Crystal, Symmetry, System, Theory, Remark, Net spin moment of the cell [μB], Largest spin moment on one atom [μB]
BiGa2Se4, P4/nnc, "V_Ga⁰ (site 1 of 2), 28-atom cell", DFT-r2SCAN, "doubtful: the moment doesn't fit the electron count, so bands are partly filled on this k-mesh", 0.882, 0.069
TiCl3, -, "Sn_Ti in a sheet, 12.5% Sn", DFT-PBE, -, 6, 0.732